Simulation summary

Q: What does DFT-r2SCAN give for Ti7B10C2 (R-3m, No. 166)?
A: The rigidity modulus is 250.1 GPa and the Young modulus is 568 GPa.

Task: estimate the r2SCAN+U result for Mn3SiO8 (P2/m, No. 10).
Answer: rigidity modulus 147 GPa and Young modulus 372 GPa

Q: What does r2SCAN+U give for LiCu2O2 (Pnma)?
A: The rigidity modulus is 48 GPa and the Young modulus is 124 GPa.

Q: What does r2SCAN+U give for Fe4ZnCuO8 (F-43m, No. 216)?
A: The rigidity modulus is 70 GPa and the Young modulus is 186 GPa.

Task: estimate the DFT-r2SCAN result for MoW2MgN6 (R3m, No. 160).
Answer: rigidity modulus 222 GPa and Young modulus 542 GPa

Q: What does DFT-r2SCAN give for Mo3WZr4B4N4 (Pmm2, No. 25)?
A: The rigidity modulus is 192 GPa and the Young modulus is 473 GPa.

Q: What does DFT-PBEsol give for ordered NiSb0.25As0.75 (P-3m1, No. 164)?
A: The rigidity modulus is 48 GPa and the Young modulus is 130 GPa.

Task: estimate the r2SCAN+U result for TcCrSr2O6 (R-3, No. 148).
Answer: rigidity modulus 89 GPa and Young modulus 231 GPa

Task: estimate the DFT-PBEsol result for FeS (P4/nmm).
Answer: rigidity modulus 25 GPa and Young modulus 63 GPa

Q: What does DFT-r2SCAN give for Zr2Fe5SnB2 (P4/mbm)?
A: The rigidity modulus is 64 GPa and the Young modulus is 168 GPa.

Q: What does DFT-r2SCAN give for NiMn3N antiperovskite?
A: The rigidity modulus is 85 GPa and the Young modulus is 212 GPa.

Q: What does DFT-r2SCAN give for AgPt4Mn (P4/mmm, No. 123)?
A: The rigidity modulus is 67 GPa and the Young modulus is 181 GPa.

Q: What does r2SCAN+U give for orthorhombic VCaO3?
A: The rigidity modulus is 100 GPa and the Young modulus is 255 GPa.

Q: What does DFT-r2SCAN give for ScNiO2 (C2/m, No. 12)?
A: The rigidity modulus is 52 GPa and the Young modulus is 141 GPa.

Q: What does DFT-r2SCAN give for GaV5Sb2 (I4/mcm, No. 140)?
A: The rigidity modulus is 82 GPa and the Young modulus is 195 GPa.

Q: What does r2SCAN+U give for Mo2BaO4 (P2_12_12, No. 18)?
A: The rigidity modulus is 34 GPa and the Young modulus is 91 GPa.

Q: What does DFT-r2SCAN give for TiZr6ScB16 (P6/mmm, No. 191)?
A: The rigidity modulus is 241 GPa and the Young modulus is 541 GPa.

Q: What does r2SCAN+U give for BeAlVO4 (Pnma)?
A: The rigidity modulus is 136 GPa and the Young modulus is 339 GPa.

Task: estimate the r2SCAN+rVV10 result for marcasite-type OsP2 (Pnnm, No. 58).
Answer: rigidity modulus 174 GPa and Young modulus 416 GPa

Q: What does r2SCAN+U give for TiAl2BeO6 (Pnma, No. 62)?
A: The rigidity modulus is 140 GPa and the Young modulus is 350 GPa.

Q: What does DFT-r2SCAN give for Ni3CoSi4 (Pm, No. 6)?
A: The rigidity modulus is 92 GPa and the Young modulus is 237 GPa.

Task: estimate the DFT-r2SCAN result for Ti7Rb6Te14 (P-3, No. 147).
Answer: rigidity modulus 18 GPa and Young modulus 44 GPa

Q: What does r2SCAN+rVV10 give for Hg2SnGeAs4 (I-4)?
A: The rigidity modulus is 28 GPa and the Young modulus is 72 GPa.

Task: estimate the DFT-r2SCAN result for CoZn2MgTe4 (I-42m, No. 121).
Answer: rigidity modulus 20 GPa and Young modulus 53 GPa